crystal; space group; case; functional; remark; result
K2Sn2O5; C2/m; -; DFT (PBEsol); -; median of the optical transition energies 7.581 eV
WSn2S2Se4; P3m1; at 3 GPa; rev-vdW-DF2; -; density of states within about 0.2 eV of the Fermi energy 0.207 states/eV per atom
Lu2Re2C3; C2/m; -; MGGAC; -; density of states within about 0.2 eV of the Fermi energy 0.311 states/eV per atom
Li2Al2SeS3; Amm2; P1 order with 50% unlike pairs; SG4; doubtful: it includes the strain energy of another functional's geometry; formation energy -1.02 eV/atom
Be2Si2PAs3; C2; -; PBEsol+D3(BJ); -; calculated E_gap 0.83 eV
WNi2Si2; I4/mmm; -; DFT (PBEsol); -; formation energy -0.29 eV/atom
Rb3NaAu2Bi2; Pm; -; DFT (PBEsol); -; formation energy -0.35 eV/atom
bcc Cr; -; -; DFT (PBEsol); -; "density of states within about 0.2 eV of the Fermi energy 0.694 states/eV per atom; mean carrier speed at the Fermi energy 5.329 10⁵ m/s"
Ti2W2N3; I4/mmm; -; LAK; -; calculated E_gap 0.00 eV
zinc-blende MgTe; -; -3% uniaxial strain parallel to [111]; HSE06+BSE; -; median of the optical transition energies 4.454 eV
MgPb3S3Se; R3m; (0001) in-plane biaxial strain of +4.5%; revPBE0; -; "calculated smallest direct gap 1.697 eV; median of the optical transition energies 4.433 eV"
fcc Ar; Fm-3m; (111) in-plane biaxial strain of -0.8%; DFT-LDA; doubtful; harmonic mean of the directional hole effective masses 1.829 m_e
Fr2Pd2Br3Cl3; R-3m; -; r2SCAN meta-GGA; doubtful: a missing or small moment may come from starting with too little spin, or none; density of states within about 0.2 eV of the Fermi energy 0.249 states/eV per atom
RePtS2Se2; Cm; -; rev-vdW-DF2; -; volume per atom 19.6 A^3/atom
CoP2O6; P-31m; -; SevenNet-l3i5 (machine-learned potential); "not the ground state; without LO-TO splitting"; maximum zone-center phonon frequency (no LO-TO splitting) 803 cm-1
CaTiIrAl; P4/nmm; -; DFT (PBEsol); -; lowest ω_opt(Γ) (< 0 if imaginary) 16.00 cm-1
Al2Zr2Se3S3; Pm; -; r2SCAN+SOC; -; volume per atom 21.3 A^3/atom
CrBrI2; Amm2; -; rev-vdW-DF2+U; not the ground state; max. atomic spin moment ms 3.263 Bohr magnetons
AgPdAu2In; P3m1; on the lattice of CoPdAu2In; DFT (PBEsol); -; "avg. NN distance rNN 2.640 Å; average Ag-site bond length (6 nearest neighbors) 2.603 Å"
In2Al4As5P; P3m1; -; DFT (PBEsol); -; volume per atom 24.1 A^3/atom
Ga6SbN2As5; Cm; -; mBEEF; -; calculated E_gap 0.17 eV
C10F8N2; P21/c; -; HSE06+D3(BJ); -; calculated E_gap 3.97 eV
CdSc2HfO6; P-6m2; -; HSE06 hybrid DFT; -; calculated E_gap 0.00 eV
LaIrSbO6; P312; -; TM; -; magnetization M 0.11 Bohr magnetons per atom